Calculated properties

Crystal; Symmetry; System; Theory; Remark; Total magnetic moment per atom [μB per atom]
Pb2TiMnO6; P4/mmm; -; PBE+U; -; 0.31
AgNi; P4/mmm; uniaxial [001] strain of -1.2%; LDA (VWN); -; 0.13
Zr2FeBiTe2; P-4m2; (001) in-plane biaxial strain of +3%; PW91; -; 0.33
V3Cr12Ni8B6; Fm-3m; -; PBE; -; 0.00
Co3Au3Sn2; P-6m2; (0001) in-plane biaxial strain of +1.5%; PBEsol; -; 0.40
CdZn3Cr4O12; Im-3; -; PBE+U; -; 0.40
CoNiSi; Amm2; cell parameters taken from PtNiSi; RPBE; -; 0.32
YMnAl; P4/nmm; -; r2SCAN; -; 1.01
La2NiSiO6; P4/mmm; external pressure of 9 GPa; HSEsol; not the ground state; 0.20
TaVSe5; I4mm; -; HSE06; -; 0.09
MnFe4Co2Ni3; P4mm; cell parameters taken from MnFe4Pd2Ni3; PBE; -; 1.96
TiV2NbO8; Cmm2; uniaxial [001] strain of -3%; SCAN; -; 0.25
WVS2Se2; P3m1; -; PBE+D3(BJ); -; 0.13
ZrTaCoSi2; I-4m2; (001) in-plane biaxial strain of -1%; PBEsol; -; 0.32
CaMn3Ge4O12; Im-3; -; PBE+U; -; 0.25
MnFe2Co2Ni7; Pmmm; -; PBE; -; 1.35